Simulation summary

formula, symmetry, system, functional, result
Li₂MnSi₂O₆, C2/c, -, r2SCAN, maximum site-projected spin moment 4.520 μ_B
CoSb₆Te₂, P6̄2m, -, PET-OMat-S (machine-learned potential), volume 27 A^3/atom
AgAlO₂, P3m1, -, r2SCAN, formation energy per atom -1.8 eV per atom
ZrNbN₂, P6̄m2, (0001) plane strained biaxially by -1%, r2SCAN, volume 11 A^3/atom